Task: estimate the r²SCAN on HSE06 geometries result for a substitutional Cr impurity at the Al site in α-Al2O3 (R-3c, No. 167) (charge 0, spin 3/2, about C3 symmetry, nucleus: Al with 6 O at 1.85 to 1.97 Å, 3.49 Å from the atom with the most spin, mean of 3 alike) (remark: the isotropic part lacks core polarization).
Answer: isotropic ²⁷Al hyperfine coupling a 1.88 MHz and axial ²⁷Al hyperfine coupling b (A∥ = a + 2b) 0.56 MHz

Q: What does RPBE give for adsorbed O atom on the bare (111) surface of gold (areal density of adsorbates: 0.86 nm⁻²) (remark: the same calculation in r2SCAN+rVV10 missed its lab check; the real surface's reconstruction is left out)?
A: The adsorption energy (negative if bound) is -2.84 eV and the adsorption energy (against half a free O2 molecule) is 0.06 eV.

Q: What does transition-state theory on HSE06-D3(BJ)//r²SCAN+rVV10 give for the reaction H2(g) + Cl* → H* + HCl(g) (exchange with a surface group; the two bonds swap partners) at a surface Si atom at a step's edge on otherwise H-passivated 4H-SiC(000-1) surface with bilayer-high steps (H adsorbed on a neighbouring Si atom, 2.62 nm² slab cell) (remark: not checked against measurements)?
A: The log10 of the rate of crossing the barrier in s⁻¹ (from the gas at 1 Torr, per free site, 1100 °C) is -4.3, the log10 of the rate of crossing the barrier in s⁻¹ (from the gas at 1 Torr, per free site, 1350 °C) is -2.8 and the log10 of the rate of crossing the barrier in s⁻¹ (from the gas at 1 Torr, per free site, 1600 °C) is -1.7.

Q: What does DD-PBE0 give for O vacancy in amorphous Ga–Zn–O with a cation ratio Ga:Zn of 1:5 (150-atom supercell, sample 5, E_F at the CBM, referenced to ½O2) (remark: a learned potential made the glass; not checked against measurements)?
A: The formation energy at the most stable site (charge +2) is 4.05 eV and the formation energy at the most stable site (charge 0) is 2.92 eV.

Q: What does LAK on r²SCAN geometries give for an O atom (bonded to 2 In and 1 Ga; 2.56 Å from the defect) at an O vacancy holding one H (charge +1; as H on metal; the missing O was bonded to 1 In and 2 Ga; nearest metals Ga at 2.1 Å, Ga at 2.5 Å, In at 3.1 Å, Ga at 3.2 Å and Ga at 3.6 Å) in amorphous ternary oxide containing indium and gallium in a mole ratio of 2 to 1 (remark: such values missed their lab check; a learned potential made the glass)?
A: The quadrupole coupling C_Q of ¹⁷O is 4.53 MHz.

Q: What does HSE06 (relaxed in HSE06) give for an O vacancy in amorphous Ga2O3 (mean over sites) (remark: a learned potential made the glass; probably too shallow; leaves out levels buried in the valence band, so may be too shallow)?
A: The filled Kohn-Sham defect level relative to the conduction band minimum (charge 0) is -2.49 eV.

Task: estimate the scalar-relativistic r²SCAN result for an isolated system of one neutral argon atom and one neutral lanthanum atom (state: lowest found, ratio: interaction energy / unscreened nuclear repulsion energy) (remark: not checked against measurements; r2SCAN's free La atom has a configuration that isn't the lowest in CCSD(T)).
Answer: screening function (2.8 Å apart) 5.19e-05, screening function (3 Å apart) 2.57e-05, screening function (3.25 Å apart) 1.11e-05 and screening function (3.5 Å apart) 5.06e-06

Q: What does transition-state theory on rev-vdW-DF2//r²SCAN+rVV10 give for the reaction O-[C4H12NSi]* + Ta(NMe2)5 → O-Ta(NMe2)4* + [C4H12NSi]NMe2 (Ta(NMe2)5 = pentakis(dimethylamido)tantalum) at a full inhibitor layer of bis(dimethylamino)dimethylsilane (bound by SiMe2(NMe2)2 + H* → SiC4H12N* + C2H7N; 2.1 per nm²), less one molecule per cell, on OH-terminated amorphous SiO2 (4.1 OH nm⁻²) (1.45 nm² slab cell, gas phase at 10 Pa) (remark: not checked against measurements; from a constrained structure, not a true saddle; one patch of a glass that a learned potential made; the reference layer relaxed to a lower form; the slab has a lower form; with estimated vibrations)?
A: The log10 of the rate constant of the reaction from the adsorbed state in s⁻¹ (250 °C) is -4.2.

Task: estimate the r²SCAN with half a core hole result for an O atom (neighbours Ga at 1.88 Å (which has 4 O), In at 2.10 Å (4 O), In at 2.12 Å (5 O); 2.56 Å from the defect) at an O vacancy (charge +2; the missing O was bonded to 3 In; nearest metals In at 2.6 Å, In at 2.6 Å, In at 2.7 Å, In at 3.1 Å and In at 3.5 Å) in a-InGaZnO (In:Ga:Zn = 3:1:1) (broadened by 1 eV, energy scale aligned to the experimental peak of ZnO) (remark: not checked against measurements; a learned potential made the glass).
Answer: peak cross-section of the O K-edge absorption (1st of 3 peaks) 1.00 Mb, peak cross-section of the O K-edge absorption (2nd of 3 peaks) 0.76 Mb and peak cross-section of the O K-edge absorption (3rd of 3 peaks) 0.77 Mb

Task: estimate the r²SCAN result for fluorite AuAl2(110) under a thin melt-quenched TiN layer (areal atomic density of layer 44 nm⁻², 2 samples averaged, 153 Å² periodic surface cell) (remark: a learned potential made the layer; the bare face reconstructs in this cell).
Answer: mean Al-N bond length between added atoms and the substrate 1.98 Å, mean Al-Ti bond length between added atoms and the substrate 2.97 Å and mean Au-Ti bond length between added atoms and the substrate 2.93 Å

Task: estimate the r²SCAN on r²SCAN+rVV10 geometries result for an isolated slab with 6 metal-atom layers built from bulk non-polar Pbcn HfO2 in the (100) orientation (indexed with a = 4.9 Å, b = 5.7 Å, c = 5.2 Å, clean slab biaxially strained by +1.5%) (remark: not checked against measurements).
Answer: surface energy (mean of both faces, relative to the equally strained crystal) 1.97 J/m2, energy relative to the bulk monoclinic (P21/c) phase without strain 726.0 meV per cation, energy of the equally strained crystal that it was cut from relative to the bulk monoclinic (P21/c) phase without strain 97.4 meV per cation and magnitude of the difference between its faces' vacuum levels 0.00 eV

Task: estimate the PBEsol ΔSCF on r²SCAN geometries result for a substitutional Sn impurity at the Si site in beta-Si3N4 (charge 0, atom: N with 2 Si at 1.70 Å and 1 Sn at 1.97 Å, 2.0 Å from the defect) (remark: such values missed their lab check).
Answer: core-level N 1s binding-energy shift (relative to the same site in the perfect crystal) -0.30 eV and core-level N 1s binding-energy shift (relative to the mean over N's sites in the perfect crystal) -0.20 eV

Q: What does ωB97X-D3(BJ) give for gaseous TiCl(OMe)3⁺ (doublet, cation of: chlorotrimethoxotitanium)?
A: The Hirshfeld charge on the Ti atom is 0.68 e, the Hirshfeld charge on the Cl atom is -0.11 e, the least positive Hirshfeld charge on one methoxo ligand is 0.03 e, the most positive Hirshfeld charge on one methoxo ligand is 0.38 e, the Hirshfeld spin population on the Ti atom is -0.01 and the Hirshfeld spin population on the Cl atom is 0.00.

Task: estimate the B2GP-PLYP-D3(BJ)//ωB97X-D3(BJ) result for the gas-phase dissociative electron attachment e⁻ + AlF3(SMe2) → AlF3⁻ + Me2S (remark: not checked against measurements).
Answer: thermochemical threshold energy at 0 K 0.38 eV

Q: What does DD-PBE0 give for H_i in a-Ga-Zn-O (Ga:Zn = 5:1) (mean of the samples) (remark: a learned potential made the glass; the activation energy is too high, to judge by measurements)?
A: The long-range migration barrier from the deepest site (charge +1) is 1.44 eV.

Q: What does LAK + Boltzmann transport with a constant relaxation time give for BaAl2Ge2 (Pnma) (r2SCAN structure, axes b < a < c) (remark: the same calculation in r2SCAN missed its lab check on Hall coefficients for a constant mean free path; its Fermi surface is small, so slight doping could change this greatly; the mean Hall coefficient's sign depends on the scattering that is assumed; so anisotropic that a polycrystal's value can lie far from the mean)?
A: The ordinary weak-field Hall coefficient at 295 K (negative if electron-like) (field along a) is 19.9 ×10⁻¹⁰ m³/C, the ordinary weak-field Hall coefficient at 295 K (negative if electron-like) (field along b) is -91.1 ×10⁻¹⁰ m³/C, the ordinary weak-field Hall coefficient at 295 K (negative if electron-like) (field along c) is -469 ×10⁻¹⁰ m³/C and the ordinary weak-field Hall coefficient at 295 K (negative if electron-like) (averaged over directions) is -180 ×10⁻¹⁰ m³/C.

Q: What does DD-PBE0 give for the nitrogen-on-oxygen substitutional defect in InGaZnO4 (amorphous, 270 K/ps cooling) (O site originally coordinated by two Zn at 1.87 and 1.98 Å and two In at 2.08 and 2.22 Å) (remark: a learned potential made the glass; not checked against measurements, and a related check on crystals missed; a single hole may be bound too weakly; one site in one model; includes a lasting rearrangement of the glass)?
A: The effective correlation energy U is -0.53 eV.

Task: estimate the RPBE on rescaled rev-vdW-DF2 geometries result for inward migration of N at the Al3Ta(110) surface with Al termination (1.4 N/nm², most stable surface site → most stable subsurface site within the top 2.15 Å) (remark: not checked against measurements; a lower route may have been missed).
Answer: overall barrier (without zero-point energy) 1.94 eV

Task: estimate the LDA result for a parallel bilayer of SnS2 on HfS2 in AbC AbC stacking (sites lettered from the bottom, anions in capitals, strained to a common lattice) (remark: not checked against measurements).
Answer: interlayer spacing between the facing atomic planes 2.796 Å, electrostatic potential step (vacuum above minus below) -53.8 mV, interlayer shear mode of rigid layers 19.3 cm-1 and interlayer breathing mode of rigid layers 35.1 cm-1

Q: What does ωB97X-D3(BJ) give for gaseous ZrCl2(OtBu)⁺ (singlet, cation of: (tert-butoxo)dichlorozirconium)?
A: The Zr-Cl distance (center to ligand) is 2.283 Å, the Zr-O distance is 1.812 Å, the Cl-Zr-Cl angle is 112 degrees and the Cl-Zr-O angle is 109 degrees.

Task: estimate the RPBE//r²SCAN+rVV10 result for the removal of one surface atom as SiF(g) on Si0.5Ge0.5(100), with OH on each dimer's Si and H on its Ge, on alternate sides of the row, after replacing 1.6 OH per nm² by F (periodic surface cell, 1.23 nm² in area) (remark: not checked against measurements; an upper bound; one random arrangement of the alloy).
Answer: removal energy (at the easiest site found, with any ligands taken from the surface) 4.54 eV

Q: What does r²SCAN+rVV10 give for the band of the rock of CH2 bonded to C and S (mixed with the rock of CH3 bonded to C; one mode per cell) at the reacting site after the step EtSH → SEt* + H* (EtSH dissociates at a bond to H) on pristine Mo(110) slab (computational cell 1.1 nm² in area) (remark: such values missed their lab check in r2SCAN+rVV10; the product may have lower forms)?
A: The harmonic wavenumber is 762 cm-1 and the harmonic wavenumber with D in place of H is 566 cm-1.

Task: estimate the harmonic transition-state theory on RPBE//rev-vdW-DF2 result for the reaction Al(N(CH3)2)2(dmap)* → Al(N(CH3)2)2* + dmap* on Al/Ni-terminated NiAl(110) (dmap: 1-dimethylamino-2-propoxide).
Answer: log10 of the forward rate constant in s⁻¹ (200 °C) 2.0, log10 of the forward rate constant in s⁻¹ (300 °C) 4.1, log10 of the forward rate constant in s⁻¹ (400 °C) 5.6, log10 of the backward rate constant in s⁻¹ (300 °C, per site at unit coverages) 6.2 and log10 of the reaction probability per collision from the gas (300 °C) -15.5

Task: estimate the transition-state theory on r²SCAN+rVV10 (no better than guessing on published processes) result for the initial uptake of tricarbonyl(trimethylenemethane)ruthenium after the inhibitor 3-hexyne (100 Pa; a layer with a one-molecule gap in each cell wherever it stays) on bare Mo(110) versus amorphous SiO2 with 4.1 OH per nm² (precursor at 10 Pa) (remark: this method missed its lab check on sticking probabilities; first steps on ideal surfaces, not a film's selectivity; one patch of a glass that a learned potential made; the reference surface relaxed to a lower form; the slab has a lower form; this approach missed its lab check on selectivity; uptake on Mo(110) is rough).
Answer: log10 of the uptake rate on Mo(110) over that on SiO2 (150 °C) 7.6